Computed values

a-InGaZnO (In:Ga:Zn = 2:1:3), O atom (neighbours Zn at 1.88 Å (which has 4 O), Zn at 1.91 Å (4 O), Zn at 1.93 Å (4 O); 2.98 Å from the defect) at an O vacancy (charge 0; the missing O was bonded to 2 In, 1 Ga and 1 Zn; nearest metals In at 2.3 Å, In at 2.4 Å, Zn at 2.5 Å, Ga at 3.0 Å and Zn at 3.2 Å); r2SCAN ΔSCF (remark: not checked against measurements; a learned potential made the glass); XPS chemical shift ΔEb of the O 1s level relative to its mean in the defect-free film -0.67 eV
alpha-gallium nitride, defect pair of the fluorine interstitial and zinc on the gallium site, charge-state-specific ground-state geometry; DD-r2SCAN (remark: the pair may not be bound; not checked against measurements); min eig(Pij), elastic dipole tensor, q = -2, EF − E_VBM = 0 (positive for expansion) 11.9 eV; elastic dipole tensor, middle principal component, q = -2, EF at VBM, positive if the defect expands the lattice 13.1 eV; largest elastic dipole eigenvalue at charge -2, Fermi energy at the valence-band maximum (positive if the lattice expands) 17.0 eV
α-cristobalite SiO2(101) with 4.9 single silanols per nm², Al atom (in AlCl; bonded to Cl, and to 3 O of the surface) of the adsorbed product of the step O-H* + O-AlCl2* → (O)2AlCl* + HCl (earlier: AlCl3 monomer binds at O-H and loses Cl as HCl), coverage 0.61 per nm²; r2SCAN ΔSCF on r2SCAN+rVV10 geometries (remark: its lab check passed, but had no case like this; its calibration, in a metal, may not carry over; the product may have lower forms); Al 2p3/2 BE (vs. E_vac of the adsorbate-free surface, one-point calibration to experiment) 80.85 eV
amorphous GeSe2, one H2O molecule; PBE0-D3(BJ) on r2SCAN+rVV10 geometries (remark: not checked against measurements; a learned potential made the glass); incorporation energy at the lowest-energy site (relative to the isolated gas species, negative if bound, median of 5 supercells) -0.51 eV
single absorbed water molecule (intact H₂O or 2 OH) in bulk amorphous Ga-Zn oxide, Ga:Zn = 2:1, Fermi energy at the CB minimum, versus gaseous H2O; DD-PBE0 (remark: a learned potential made the glass; not checked against measurements, and a related check on crystals missed; without dispersion); std. dev. of E_form over void-side sites for two hydroxyls at q = 0 0.37 eV; σ of the formation energy of the intact molecule over sites adjacent to voids (charge 0) 0.13 eV
theta-alumina [C2/m, no. 12], defect pair of an oxygen-site vacancy and gallium on the aluminum site, charge -1, spin 1/2, on the Al site with 4 O at a mean 1.77 Å and the O site with 3 Al at a mean 1.79 Å, about C1 symmetry, nucleus: Ga with 3 O at 1.91 to 1.99 Å and 1 Al at 2.42 Å, part of the defect, 3.11 Å from the atom with the most spin; r2SCAN on HSE06 geometries (remark: the isotropic part lacks core polarization; in a test radical the isotropic part was over 25% off the all-electron value); isotropic hyperfine parameter a(⁶⁹Ga) 1951 MHz; axial hyperfine coupling constant b of ⁶⁹Ga (with A∥ = a + 2b) 41.1 MHz
bare rutile SnO2(110), ordered monolayer of the amine C12H27N (R-NH2 → RNH2*, R = dodecyl), 3.11 molecules per nm², 2 per cell; rev-vdW-DF2 (remark: this kind of calculation missed its lab check; sensitive to the slab's thickness); coating thickness t (highest atom of the surface before coating to highest atom of the monolayer, H ignored) 8.9 Å
gas-phase ligand exchange MoHCp(CO)3 + Al(CH3)3 → Mo(CH3)Cp(CO)3 + AlH(CH3)2; transition-state theory with Eckart tunneling on ωB97M-V//ωB97X-D3(BJ) (remark: not checked against measurements); decadic logarithm of the reaction rate constant in cm³ per molecule per second at 100 °C in the high-pressure limit -40.1; decadic logarithm of the reaction rate constant in cm³ per molecule per second at 200 °C in the high-pressure limit -34.9; decadic logarithm of the reaction rate constant in cm³ per molecule per second at 300 °C in the high-pressure limit -31.4; decadic logarithm of the reaction rate constant in cm³ per molecule per second at 400 °C in the high-pressure limit -29.0
ZrO2:Sn (Pca2₁, Sn on 6.25% of cation sites), (111) film, εxx = εyy = 0%, single SQS cell (Zr30Sn2O64), lowest unconstrained switching pathway found, 32 f.u. switched; r2SCAN+rVV10; average volume per cation in the transition-state structure 33.99 Å^3; calculated VBM–CBM gap (at the transition state) 4.5 eV
hydroxylated monoclinic ZrO2(-111), with 4.5 bridging OH per nm², C atom (bonded to 2 H, C and Ru) of intact adsorbed RuCpEt(CO)2, coverage 0.75 per nm²; r2SCAN ΔSCF on r2SCAN+rVV10 geometries (remark: not checked against measurements); core-level C 1s binding-energy shift (relative to C bonded to 2 H, C and Ru in gaseous RuCpEt(CO)2) -0.13 eV; initial-state part of the C 1s shift (relative to C bonded to 2 H, C and Ru in gaseous RuCpEt(CO)2) 0.72 eV; final-state (screening) part of the C 1s shift (relative to C bonded to 2 H, C and Ru in gaseous RuCpEt(CO)2) -0.85 eV
reaction Al(N(CH3)2)2(CH3)* → Al(N(CH3)2)(CH3)* + N(CH3)2* on Al-terminated D023-ZrAl3(110); r2SCAN+rVV10//rev-vdW-DF2 (remark: the same calculation in rev-vdW-DF2 missed its lab check); forward barrier Ea,fwd, referenced to the adsorbed reactant 0.64 eV; energy of the activated complex relative to the reactant in the gas phase -2.38 eV
nickel monoaluminide [Pm-3m, no. 221], Ir in solid solution, rich limits from the elemental reference phases or the onset of spontaneous vacancy formation, neglecting secondary compound phases; optB86b-vdW on r2SCAN geometries (remark: the same calculation in r2SCAN missed its lab check; this route is in doubt); equilibrium activation energy for diffusion by the Al vacancy mechanism, relative to its most stable site (Ni-rich limit) 3.00 eV; Al-rich equilibrium activation enthalpy of diffusion via V_Al, with its most stable site as the zero of energy 6.19 eV